Simulation summary

We ran r²SCAN on F6 Ni1 Ru1 in P312 and found that its net magnetic moment μ is 0.50 μB/atom.